{"formula": "unsupported 6-cation-layer (010) slab cleaved from ferroelectric o-Hf₀.₅Zr₀.₅O₂ (Pca21)", "case": "peroxo species formed by adding 2 O to each surface of a 27 Å² cell, c-axis polarization, Hf and Zr occupying alternate cation planes", "xc": "PBEsol on r2SCAN+rVV10 geometries", "remark": "not checked against measurements", "absolute value of the vacuum-level discontinuity across the film [eV]": 1.04}